A dilute Se solute in ScHf3N4 (Pm-3m) was studied in DFT (r2SCAN), where its solution energy of Se on the N site equals 1.48 eV, its solution energy of Se on the N site at saturation equals 4.09 eV and its volume change per Se atom substituting for N equals 15.3 Å3.